Calculated properties

When tetragonal (P42/nmc) Hf0.5Zr0.5O2 with Al on 3.12% of the cation sites, Ga on 3.12% of the cation sites and compensating vacancies on 1.56% of the O sites (stress-free, one quasi-random Hf15Zr15AlGaO63 cell) is calculated with HSE06 on r2SCAN+rVV10 geometries (remark: not checked against measurements), the highest filled level relative to the polar Pca21 phase's (aligned at the anions) is -0.14 eV and the lowest empty level relative to the polar Pca21 phase's (aligned at the anions) is 0.51 eV. We ran HSE06 on r2SCAN+rVV10 geometries on non-polar orthorhombic (Pbcn) HfO2 with Lu on 3.12% of the cation sites and Ta on 3.12% of the cation sites (stress-free, one quasi-random Hf30LuTaO64 cell) (remark: not checked against measurements) and found that its highest filled level relative to the polar Pca21 phase's (aligned at the anions) is -0.37 eV and its lowest empty level relative to the polar Pca21 phase's (aligned at the anions) is 0.23 eV. We ran HSE06 on r2SCAN+rVV10 geometries on Sn-doped antipolar o-ZrO2 (Pbca) with Sn on 6.25% of cation sites and 3.12% of O sites vacant without charge compensation (no applied stress, one SQS realization with cell contents Zr30Sn2O62) (remark: not checked against measurements) and found that its highest filled level relative to the polar Pca21 phase's (aligned at the anions) is -0.05 eV and its lowest empty level relative to the polar Pca21 phase's (aligned at the anions) is 0.03 eV. We ran HSE06 on r2SCAN+rVV10 geometries on Gd/Nb co-substituted Hf0.5Zr0.5O2 (monoclinic, P21/c) with cation fractions of 12.5% and 12.5%, respectively (no applied stress, one SQS realization with cell contents Hf12Zr12Gd4Nb4O64) (remark: not checked against measurements; 4f levels left out) and found that its highest filled level relative to the polar Pca21 phase's (aligned at the anions) is -0.02 eV and its lowest empty level relative to the polar Pca21 phase's (aligned at the anions) is -0.18 eV.